DFT results

rubidium lithium gallium fluoride (Rb<sub>2</sub>LiGaF<sub>6</sub>) (Fm-3m) | r²SCAN | ε<sub>s</sub>: 8.9
B-V2O5 (C2/c) | r²SCAN | ρ: 4.23 g/cm³ | ΔE vs. competing phases: 47 meV per atom | cohesion energy: 5.79 eV/atom [measured: V2O5 (Pmmn): density 3.35 g/cm³ (298 K); V2O5 (orthorhombic, Pmmn): cohesive energy 3802 kJ/mol (atomization energy at 0 K)]